When HfTi2Zn3 in P4/mmm is calculated with PET-OMat-S (machine-learned potential), the c44 is 87.37 GPa and the VRH Poisson's ratio is 0.311.

We ran PET-OMat-S (machine-learned potential) on Ti4MoCo3 in P4/mmm and found that its c44 is 47.61 GPa, its VRH Poisson's ratio is 0.353, its isotropic aggregate V_P is 5.764 km/s, its shear sound speed (polycrystalline) is 2.747 km/s and its θ_D^el is 382.9 K.

When SrCaF2 in R-3m is calculated with HISS, the c44 is 25.03 GPa and the VRH Poisson's ratio is 0.284.

We ran EAM (force field) on Co7Pd3 in P-6m2 and found that its c44 is 50.84 GPa and its VRH Poisson's ratio is 0.353.

When Ti3TaSn2 in P-3m1 is calculated with SevenNet-l3i5 (machine-learned potential), the c44 is 17.54 GPa, the VRH Poisson's ratio is 0.401, the isotropic aggregate V_P is 4.194 km/s, the shear sound speed (polycrystalline) is 1.706 km/s and the θ_D^el is 217.4 K.

We ran PBEsol on In4GaTe3Se2 in R-3m and found that its c44 is 22.91 GPa, its VRH Poisson's ratio is 0.337, its isotropic aggregate V_P is 3.429 km/s, its shear sound speed (polycrystalline) is 1.702 km/s and its θ_D^el is 191.2 K.

When Ag2InGaTe4 in I-42m is calculated with PET-OMat-S (machine-learned potential), the c44 is 20.09 GPa, the VRH Poisson's ratio is 0.331, the isotropic aggregate V_P is 3.159 km/s, the shear sound speed (polycrystalline) is 1.586 km/s and the θ_D^el is 164.5 K.

When Ti6MoCu in I4/mmm is calculated with EAM (force field) (remark: doubtful: it relaxed to a cell whose proportions differ from the given one's by over 8%), the c44 is 77.89 GPa, the VRH Poisson's ratio is 0.341, the isotropic aggregate V_P is 5.670 km/s, the shear sound speed (polycrystalline) is 2.785 km/s and the θ_D^el is 363.6 K.

When Co2PtPd in P4/nmm is calculated with EAM (force field), the c44 is 93.56 GPa, the VRH Poisson's ratio is 0.363, the isotropic aggregate V_P is 4.586 km/s, the shear sound speed (polycrystalline) is 2.126 km/s and the θ_D^el is 303.9 K.

We ran SevenNet-l3i5 (machine-learned potential) on Co5Cu2 in R-3m and found that its c44 is 66.57 GPa, its VRH Poisson's ratio is 0.342, its isotropic aggregate V_P is 5.810 km/s, its shear sound speed (polycrystalline) is 2.845 km/s and its θ_D^el is 425.0 K.

We ran PET-MAD-S 1.6 (machine-learned potential) on Ta4NbSe4 in I4/m and found that its c44 is 86.02 GPa, its highest Γ-point phonon frequency of the simulation cell is 248.5 cm⁻¹, its mixing energy relative to Nb5Se4 and Ta5Se4 in the I4/m structure is 15.85 meV/atom, its VRH Poisson's ratio is 0.268, its isotropic aggregate V_P is 4.408 km/s and its shear sound speed (polycrystalline) is 2.484 km/s.

When potassium trifluorostannate(II) in R-3 is calculated with SevenNet-0 (machine-learned potential), the c44 is 8.19 GPa, the VRH Poisson's ratio is 0.267, the isotropic aggregate V_P is 2.524 km/s, the shear sound speed (polycrystalline) is 1.423 km/s and the θ_D^el is 175.5 K.

We ran PET-OMat-S (machine-learned potential) on B2Si2Ge2AsP in P-4 and found that its c44 is 92.14 GPa, its highest Γ-point phonon frequency of the simulation cell is 716.4 cm⁻¹, its mixing energy relative to BSiGeAs and BSiGeP in the P-4 structure is 5.509 meV/atom, its VRH Poisson's ratio is 0.200, its Vickers hardness predicted by an empirical model is 11.56 GPa and its isotropic aggregate V_P is 7.089 km/s.

When Co2AgCu in P3m1 is calculated with EAM (force field), the c44 is 36.98 GPa and the VRH Poisson's ratio is 0.364.

When NiAgCu5 in R3m is calculated with EAM (force field), the c44 is 27.44 GPa, the VRH Poisson's ratio is 0.384, the isotropic aggregate V_P is 4.232 km/s, the shear sound speed (polycrystalline) is 1.834 km/s and the θ_D^el is 264.4 K.

When Ta3S4 in P63/m is calculated with PET-OMat-S (machine-learned potential), the c44 is 61.64 GPa, the VRH Poisson's ratio is 0.259, the isotropic aggregate V_P is 4.520 km/s, the shear sound speed (polycrystalline) is 2.579 km/s and the θ_D^el is 317.7 K.

We ran PET-OMat-S (machine-learned potential) on CaCo2SiGe in I4mm and found that its c44 is 71.09 GPa and its VRH Poisson's ratio is 0.228.

When AgZnGa in P3m1 is calculated with PET-MAD-S 1.6 (machine-learned potential), the c44 is 20.04 GPa, the VRH Poisson's ratio is 0.415, the isotropic aggregate V_P is 3.426 km/s, the shear sound speed (polycrystalline) is 1.309 km/s and the θ_D^el is 174.8 K.

We ran GFN1-xTB (tight binding) on InBi4Te7 in P-3m1 and found that its c44 is 44.89 GPa and its VRH Poisson's ratio is 0.381.

We ran PET-OMat-S (machine-learned potential) on Pt2NiAl3 in R3m and found that its c44 is 26.41 GPa and its VRH Poisson's ratio is 0.425.

We ran MACE-MPA-0 (machine-learned potential) on RhPt2Zn in R-3m and found that its c44 is 66.81 GPa, its VRH Poisson's ratio is 0.337, its isotropic aggregate V_P is 4.527 km/s, its shear sound speed (polycrystalline) is 2.243 km/s and its θ_D^el is 305.5 K.

We ran PET-OMat-S (machine-learned potential) on Cr12FeRu2 in I4/m and found that its c44 is 103.0 GPa, its highest Γ-point phonon frequency of the simulation cell is 318.8 cm⁻¹, its mixing energy relative to Cr4Ru and Cr4Fe in the I4/m structure is 1.399 meV/atom, its VRH Poisson's ratio is 0.287, its isotropic aggregate V_P is 6.612 km/s and its shear sound speed (polycrystalline) is 3.612 km/s.

We ran PET-OMat-S+D3(BJ) (machine-learned potential) on Sr3Al2MoO9 in P-3m1 and found that its c44 is 88.60 GPa and its VRH Poisson's ratio is 0.243.

When Ta2Cr in I4/mmm is calculated with MACE-MPA-0 (machine-learned potential), the c44 is 78.00 GPa, the VRH Poisson's ratio is 0.342, the isotropic aggregate V_P is 5.019 km/s, the shear sound speed (polycrystalline) is 2.462 km/s and the θ_D^el is 326.5 K.